ordered Mg0.25Zn0.75O (No. 215); LDA; energy of mixing from ZnO and MgO in the F-43m structure -8.892 meV/atom